Q: What does DFT (r2SCAN) give for SrPd2AlSn (space group P4/nmm, no. 129)?
A: The field gradient Vzz (Sr) is -0.06 ×10²¹ V/m², the field gradient's asymmetry (Sr) is 0.00, the quadrupole coupling size (Sr) is 0.407 MHz, the highest NQR line (Sr) is 0.068 MHz, the field gradient Vzz (Al) is 0.81 ×10²¹ V/m² and the field gradient's asymmetry (Al) is 0.00.

Task: estimate the r²SCAN+U+rVV10 result for MoN2F5 (space group Immm, no. 71).
Answer: field gradient Vzz (Mo) -20.7 ×10²¹ V/m², field gradient's asymmetry (Mo) 0.73, quadrupole coupling size (Mo) 11.0 MHz, highest NQR line (Mo) 3.05 MHz, field gradient Vzz (N) -11.4 ×10²¹ V/m² and field gradient's asymmetry (N) 0.01

Task: estimate the r²SCAN+rVV10 result for RbPb2LaCl8 (space group Pmmm).
Answer: field gradient Vzz (La) 3.98 ×10²¹ V/m², field gradient's asymmetry (La) 0.39, quadrupole coupling size (La) 19.8 MHz and highest NQR line (La) 4.19 MHz

Task: estimate the DFT (r2SCAN) result for Ca2ScPt7Si3 (space group I-4m2, no. 119).
Answer: field gradient Vzz (Ca) 0.74 ×10²¹ V/m², field gradient's asymmetry (Ca) 0.84, quadrupole coupling size (Ca) 0.725 MHz, highest NQR line (Ca) 0.144 MHz and field gradient Vzz (Sc) -0.03 ×10²¹ V/m²

Q: What does DFT (r2SCAN) give for Zn4Ga4Al (space group I4/mmm, no. 139)?
A: The field gradient Vzz (Zn) is -0.67 ×10²¹ V/m², the field gradient's asymmetry (Zn) is 0.47, the quadrupole coupling size (Zn) is 1.99 MHz, the highest NQR line (Zn) is 0.573 MHz, the field gradient Vzz (Ga) is 1.38 ×10²¹ V/m² and the field gradient's asymmetry (Ga) is 0.83.

Q: What does r²SCAN+rVV10 give for Cu2IBr (space group I-42d, no. 122)?
A: The field gradient Vzz (Cu) is -0.181 ×10²¹ V/m², the field gradient's asymmetry (Cu) is 0.83, the quadrupole coupling size (Cu) is 0.961 MHz, the highest NQR line (Cu) is 0.533 MHz, the field gradient Vzz (I) is -2.25 ×10²¹ V/m² and the field gradient's asymmetry (I) is 0.00.

Task: estimate the DFT (r2SCAN) result for Hf2NiAg3 (space group P4mm, no. 99).
Answer: field gradient Vzz (Ni) -1.56 ×10²¹ V/m², field gradient's asymmetry (Ni) 0.00, quadrupole coupling size (Ni) 6.11 MHz and highest NQR line (Ni) 3.06 MHz

Task: estimate the r²SCAN+U result for Cu3(PO4)F3 (space group R3).
Answer: field gradient Vzz (Cu) -14.6 ×10²¹ V/m², field gradient's asymmetry (Cu) 0.29, quadrupole coupling size (Cu) 77.8 MHz, highest NQR line (Cu) 39.4 MHz, field gradient Vzz (P) 2.63 ×10²¹ V/m² and field gradient's asymmetry (P) 0.00